Simulation summary

## Hf2CN in P4/mmm
PET-OMat-S (machine-learned potential) results
ΔE_mix vs. Fm-3m HfN and Fm-3m HfC: -64.20 meV/atom

## Hf3CN2 in Immm
SCAN results
remark: doubtful: it includes the strain energy of another functional's geometry
ΔE_mix vs. Fm-3m HfN and Fm-3m HfC: -66.08 meV/atom

## Hf4C3N in Pm-3m
WC results
remark: doubtful: it includes the strain energy of another functional's geometry
ΔE_mix vs. Fm-3m HfN and Fm-3m HfC: -55.44 meV/atom

## Hf4CN3 in Pm-3m
WC results
remark: doubtful: it includes the strain energy of another functional's geometry
ΔE_mix vs. Fm-3m HfN and Fm-3m HfC: -46.15 meV/atom